First-principles data

HBr/r-TiO₂(110) (clean), coverage 0.87 per nm², reacted: split into Br (on Ti) and H (on O), 1 Br-H bond opened by r2SCAN+rVV10 -> shortest bond length between an Br atom of the adsorbate and an Ti atom of the surface 2.44 Å, shortest bond length between an H atom of the adsorbate and an O atom of the surface 0.97 Å, shortest O-H···Br hydrogen bond length, from surface H to acceptor Br 2.50 Å
Br₂ on NH-terminated TiN(111), with 1 ML NH in the next-layer N sites, coverage 1.08 per nm², reacted: split into Br (on Ti) and Br (unbound), 1 Br-Br bond opened by rev-vdW-DF2 (remark: an idealized termination) -> shortest bond length between an Br atom of the adsorbate and an Ti atom of the surface 2.36 Å